- free-standing (100) slab of polar orthorhombic (Pca21) Hf$_{0.5}$Zr$_{0.5}$O$_{2}$ with 6 cation layers, polar axis c, Hf and Zr in alternate planes, 1×2 cell, bare, doped with 2 Y for Hf and 1 O vacancy per 51 Å² cell, dopants in the outermost cation layer at the face with the lower vacuum level before doping: r2SCAN+rVV10 (remark: this method missed its lab check; the doped film is only metastable; the doped film is only metastable with the dopants in the middle) dopant segregation energy E$_{seg}$ referenced to the film's middle layers (negative when segregation is favoured) -0.515 eV per Y
- free-standing (100) slab of polar orthorhombic (Pca21) HfO$_{2}$ with 6 cation layers, polar axis c, 1×2 cell, bare, doped with 2 Y for Hf and 1 O vacancy per 51 Å² cell, dopants in the second cation layer: LDA on r2SCAN+rVV10 geometries (remark: the same calculation in r2SCAN+rVV10 missed its lab check; the doped film is only metastable with the dopants in the middle) dopant segregation energy E$_{seg}$ referenced to the film's middle layers (negative when segregation is favoured) -0.221 eV per Y
- free-standing α-Al$_{2}$O$_{3}$(10$\bar{1}$0) thin film (corundum, R$\bar{3}$c, 8 cation layers), indexed on a 4.8 × 4.8 × 13.0 Å cell, 2×1 cell, bare, doped with 1 Y for Al per 123 Å² cell, dopants in the second cation layer: PBEsol on r2SCAN+rVV10 geometries (remark: the same calculation in r2SCAN+rVV10 missed its lab check) dopant segregation energy E$_{seg}$ referenced to the film's middle layers (negative when segregation is favoured) -2.405 eV per Y